First-principles data

At the r2SCAN level, O-site vacancy in an amorphous InGaZnO4 model cooled at 270 K/ps (mean over O sites bonded to 1 In + 2 Ga + 1 Zn) (remark: a learned potential made the glass; not checked against measurements) shows a relative site energy versus the average O site (q = +2) of 0.00 eV.